DD-PBE0 on HSE06 geometries gives B on C's site next to interstitial H in 4H-SiC (P63mc) (4H polytype, charge -1, spin 1/2, on the quasi-cubic site of C, about Cs symmetry, nucleus: Si with 1 H at 1.68 Å, 3 C at 1.87 to 1.90 Å and 1 B at 1.98 Å, 1.68 Å from the atom with the most spin) (remark: this charge is never the stable one) a net unpaired spin inside the atomic Voronoi polyhedron of 0.049 electrons. hybrid DFT (HSE06) gives the C_Si–V_Si complex in Si (charge +1, spin 1/2, about C3v symmetry, nucleus: Si with 1 C at 1.91 Å and 3 Si at 2.38 to 2.41 Å, 1.91 Å from the atom with the most spin, mean of 3 alike) (remark: sensitive to the k-mesh) a net unpaired spin inside the atomic Voronoi polyhedron of 0.002 electrons, an atomic s spin population ρs (PAW sphere) of -0.004 electrons, an integrated p spin density inside the atomic PAW sphere of -0.012 electrons and a d contribution to the site's PAW-sphere spin magnetisation of 0.010 electrons.